Simulation summary

With r2SCAN with HSE06 band edges, we obtain for the V$_{\mathrm{O}}$ defect in BaMg(CO$_{3}$)$_{2}$ (barium magnesium carbonate) in R-3 a (2+/1+) level relative to the valence band maximum of 2.05 eV, a (2+/1+) level's depth below the conduction band minimum of 4.20 eV, a (1+/0) level relative to the valence band maximum of 2.53 eV, a (1+/0) level's depth below the conduction band minimum of 3.73 eV, a (0/1-) level relative to the valence band maximum of 5.48 eV and a (0/1-) level's depth below the conduction band minimum of 0.77 eV.
Calculations on a (001)-oriented surface of Pb$_{3}$O(OH)$_{2}$I$_{2}$ in C2/m (terminated by I over Pb) with r²SCAN yield a calculated E$_{g}$(surface) of 2.70 eV.
Experimentally, SiC (6H, P63mc) has a defect level above the valence band of 0.4 eV (for B, acceptor, photocapacitance). Experimentally, SiC (phase not stated) has a defect level above the valence band of 350 meV (for B, acceptor, activation energy at low doping). Calculations on B on C's site in SiC in P63mc (site 2a at 0 0 0.17) with HSE yield a (1+/0) level relative to the valence band maximum of 0.01 eV, a (1+/0) level's depth below the conduction band minimum of 2.86 eV, a (0/1-) level relative to the valence band maximum of 0.85 eV and a (0/1-) level's depth below the conduction band minimum of 2.02 eV.
With r²SCAN, we obtain for a (20-1)-oriented surface of Cr$_{5}$S$_{8}$ in C2/m (terminated by half a plane of Cr over 3 S) a work function Φ of 5.14 eV.